Computed values

## bare Ta(110), surface Ta atom (bonded to H and 10 Ta, and to 2 B of the adsorbate; level with the adsorbate-free surface's top heavy atom; one of 2 alike) beside reacted B2H6 (split into 2 × BH2 (on Ta) and 2 × H (on Ta)), coverage 0.81 per nm²
RPBE ΔSCF on r2SCAN+rVV10 geometries results
remark: its lab check passed, but had no case like this; other products may be lower
EB(Ta 4f7/2) (EF = 0, calibrated to one experimental line): 21.91 eV
tantalum 4f7/2 core-electron binding energy shift (ΔCEBE) from the same level in the substrate: 0.34 eV

## distorted, bare (100) slab of cubic TaN, surface Ta atom (bonded to 5 N, and to I of the adsorbate; 0.6 Å below the adsorbate-free surface's top heavy atom; one of 2 alike) beside intact adsorbed SiH2I2, θ = 0.65 nm⁻²
r2SCAN ΔSCF on r2SCAN+rVV10 geometries results
remark: its lab check passed, but had no case like this; the thin slab distorts; the surface is metastable, as it has a lower form; the slab is probably too thin, so it may be 0.4 eV off; its calibration, in a metal, may not carry over; at best metastable, as a reacted form is lower
EB(Ta 4f7/2) (EF = 0, calibrated to one experimental line): 23.88 eV